Calculated properties

Task: estimate the GGA-PBEsol result for BiAlO3 in R3m (+2.4% biaxial strain in the (0001) plane, other dimensions held).
Answer: theoretical bandgap energy 2.40 eV

Task: estimate the GFN1-xTB (tight binding) result for 2H-WSe₂ in No. 194 (-1.2% uniaxial strain along [0001]).
Answer: theoretical bandgap energy 1.25 eV
In the lab, unstrained WSe2 (layer-type, P63/mmc) shows a band gap of 1.2 eV.

Task: estimate the PBE0 result for rutile GeO₂ (+2.4% biaxial strain in the (001) plane).
Answer: theoretical bandgap energy 3.65 eV
Experiment gives unstrained GeO2 (rutile, P42/mnm) a band gap of 4.68 eV.

Task: estimate the PBEsol0 result for chalcopyrite CuAlS₂ (on the lattice of CuGaS2).
Answer: theoretical bandgap energy 3.70 eV
When unstrained CuAlS2 (chalcopyrite, I-42d) is measured, the band gap is 3.5 eV.